Simulation summary

crystal; case; theory; remark; E_seg at the most stable site (reference: most stable site in bulk Mo, negative = bound) [eV]
bcc-Mo Σ17(530)[001] STGB (solute: Ru); 1.15 solute atoms/nm²; RPBE; the same calculation in r2SCAN missed its lab check; -1.02